First-principles data

Sc2HfRh3 (P4/mmm, no. 123) / r2SCAN / worst-axis resistivity scaling figure of merit ρ0 × λ: 10.6 ×10⁻¹⁶ Ω m²
MgPtP (Pmc2_1, no. 26) / r2SCAN / density of states at the Fermi level: 0.17 per eV per atom
Ba2LuAuO6 (Fm-3m, no. 225) / r2SCAN / electric field gradient (EFG) Vzz at barium nuclei: 0.00 ×10²¹ V/m² / electric field gradient (EFG) Vzz at lutetium nuclei: 0.00 ×10²¹ V/m² / electric field gradient (EFG) Vzz at gold nuclei: 0.00 ×10²¹ V/m² / electric field gradient (EFG) Vzz at oxygen nuclei: 15.5 ×10²¹ V/m² / η of the EFG at O: 0.00 / O quadrupolar coupling magnitude: 9.60 MHz
MnTa2(P2O7)3 (P21/c) / r2SCAN+U / net spin moment: 0.17 μB/atom
Co4Al3Si (P4/mmm) / r2SCAN / unscreened plasma frequency: 4.48 eV / RMS Fermi velocity: 5.38 ×10⁵ m/s / ρλ: 14.3 ×10⁻¹⁶ Ω m² / ħω_p,min: 4.41 eV / largest principal value of ωp: 4.61 eV / product of resistivity and electron mean free path along the most favourable axis: 14.2 ×10⁻¹⁶ Ω m²
MgIr2Zn3Si2 (P3m1, no. 156) / r2SCAN / shortest Ir–Si distance: 2.35 angstrom / shortest Zn–Zn distance: 2.64 angstrom / shortest Mg–Zn distance: 2.70 angstrom
CaAcSnN3 (Pmmn, no. 59) / HSE06 / computed min. direct gap: 1.58 eV / computed electronic band gap Eg with SOC included: 1.57 eV / computed minimum direct band gap with spin-orbit coupling: 1.57 eV
Y4P2SeS (P2/m) / r2SCAN (remark: metallic, and in good metals electrons carry most of the heat) / Pugh's ductility index (B/G): 1.50 / compressional wave velocity: 5.90 km s⁻¹ / sound velocity vT (shear mode): 3.50 km s⁻¹ / Debye velocity: 3.88 km s⁻¹ / Debye temperature TD: 407 K / minimum lattice thermal conductivity κ_min: 0.89 W/(m·K)